Calculations on the etch step (*O)SiCl3 + HF(g) → *OH + SiCl3F(g) (HF breaking the last Si-O back bond; once the site has reacted with 2 HCl) on amorphous SiO2 with 4.1 OH per nm² (at the Si that starts bonded to O at 1.61, Cl at 2.01, Cl at 2.03 and Cl at 2.04 Å, whose 1.61 Å bond breaks, 1.45 nm² cell) with HSE06-D3(BJ)//r²SCAN+rVV10 with a CCSD(T) cluster correction (remark: not checked against measurements; a better way to the gas may need less; one patch of a glass that a learned potential made; one site of one small amorphous model; the surface is metastable, as it has a lower form) yield a desorption energy E$_{des}$ of the volatile product of 0.33 eV.
With rev-vdW-DF2//r²SCAN+rVV10, we obtain for the reaction PH3(g) + Cl* → PH2* + HCl(g) (exchange with a surface group; the two bonds swap partners) at a surface Ge atom next to Si on Cl-passivated Si(001)-(2×1) (2.36 nm² cell) (remark: not checked against measurements; includes a rearrangement after desorption) a desorption energy E$_{des}$ (gaseous product) of -0.29 eV.
Calculations on the etch step (*Si)3SiH + I(g) → (*Si)3Si• + HI(g) (I• taking H) on H-terminated Si(111) (one H per surface Si atom) (1.15 nm² cell) with HSE06-D3(BJ)//r²SCAN+rVV10 (remark: not checked against measurements; the product is barely a minimum) yield a desorption energy E$_{des}$ of the volatile product of 0.30 eV.
Calculations on the etch step (*N)2SiF2 + HF(g) + HF(g) → (*N)SiF3 + *NH + HF(g) (HF breaking the Si-N back bond, with a second HF as the proton's relay; once the site has reacted with 1 HF) on a-Si$_3$N$_4$ (4.3 F nm⁻², 4.3 NH nm⁻²) (at the Si that starts bonded to F at 1.58, F at 1.58, N at 1.72 and N at 1.74 Å, whose 1.72 Å bond breaks, 1.16 nm² cell) with rev-vdW-DF2//r²SCAN+rVV10 (remark: not checked against measurements; a better way to the gas may need less; its edge-sharing tetrahedra may be unusually reactive; one patch of a glass that a learned potential made; one site of one small amorphous model; the surface is metastable, as it has a lower form) yield a desorption energy E$_{des}$ of the volatile product of 0.73 eV.